DFT results

Ti2ZrC3 [P-3m1, trigonal] / r2SCAN meta-GGA / volume 11.1 Å³ per atom
MgAl2GeN4 [I-4] / DFT (PBEsol) / volume 11.1 Å³ per atom